Crystal	System	Method	Remark	Minimum hopping barrier among orientations at ε_biaxial = -2% in the (001) plane [eV]
titanium nitride	W–vacancy pair moving on the Ti sublattice, path: the lowest for long-range travel	DFT-PBEsol	a rival form or path lies close; it may have changed its form; not checked against measurements	4.743